rev-vdW-DF2 run on VNO2F6 in Cmmm, #65 finished: formation energy = -1.93 eV/atom
PET-MAD-S 1.6 (machine-learned potential) run on Al4NPAs2 in P-4m2, #115 finished: shear modulus (Hill average) = 54.98 GPa, Young's modulus (Hill average) = 136.6 GPa, elastic constant C11 = 168.9 GPa, elastic constant C12 = 34.41 GPa, elastic constant C13 = 63.60 GPa, elastic constant C33 = 133.5 GPa
HSE06 run on UWB4 in Cmmm, #65, biaxial ε∥ = +1%, (001) plane (remark: doubtful) finished: largest spin moment on one atom = 1.673 μB, energy relative to the unstrained cell = 3.424 meV/atom, mean in-plane stress, positive in tension = 4.947 GPa
MACE-MPA-0 (machine-learned potential) run on BaAsO3 in Fm-3m, #225 finished: formation energy = -1.98 eV/atom
TM run on SnPb3SSe3 in I4mm, #107 finished: reflectance at 589 nm = 51.02 %, refractive index at 589 nm = 5.263, extinction coefficient at 589 nm = 1.938, refractive index at 193 nm = 1.255, extinction coefficient at 193 nm = 1.720
r²SCAN+rVV10 run on WCo4 in I4/m, #87 finished: formation energy = 0.11 eV/atom
HSE06 run on Al4Te3O3 in Cm, #8 finished: mean distance from the O site to its 3 nearest neighbours = 1.857 Å
r2SCAN run on PtZn8 in I4/mmm, #139, biaxial ε∥ = -1%, (001) plane finished: volume = 13.9 Å³/atom